Simulation summary

tetragonal SrTiO3 (I4/mcm), Co on Ti's site, charge -1, spin 2, about C1 symmetry, nucleus: Co with 6 O at 1.85 to 2.03 Å, part of the defect and with the most spin / HSE06 (remark: not checked against measurements; the ground state is unsure; some of the distortion may be the host's own) / quadrupole coupling eQVzz/h of ⁵⁹Co: 175 MHz / field-gradient asymmetry η: 0.01
cubic diamond (C), Co$_{C}$, charge 0, spin 1/2, about C2v symmetry, nucleus: Co with 4 C at 1.73 to 1.75 Å, part of the defect and with the most spin / PBEsol on HSE06 geometries (remark: not checked against measurements) / quadrupole coupling eQVzz/h of ⁵⁹Co: -157 MHz